r2SCAN+rVV10 predicts that MnVSe3 (manganese vanadium selenide) (#11) has a distance from manganese to the closest atom in its first coordination shell of 2.462 angstrom and a longest Mn bond length in the first coordination shell of 2.588 angstrom.
PBEsol gives MnFe4Pt3 intermetallic (#6) a distance from manganese to the closest atom in its first coordination shell of 2.445 angstrom and a longest Mn bond length in the first coordination shell of 2.749 angstrom.
r2SCAN predicts that MnFe5CoGe (manganese iron cobalt germanide) (#10) has a distance from manganese to the closest atom in its first coordination shell of 2.455 angstrom and a longest Mn bond length in the first coordination shell of 2.928 angstrom.